Compound  Case  Functional  Remark  NQCC C_Q for ¹⁷O [MHz]
amorphous In-Ga-Zn-O (In:Ga:Zn = 2:1:1)  O atom (bonded to 2 In and 1 Ga; 3.00 Å from the defect) at interstitial H (charge -1; as H on metal; nearest metals In at 1.8 Å, In at 2.7 Å, Zn at 2.8 Å, Zn at 2.9 Å and Zn at 3.5 Å)  LAK on r2SCAN geometries  such values missed their lab check; a learned potential made the glass; usually not the lowest form at this charge  4.29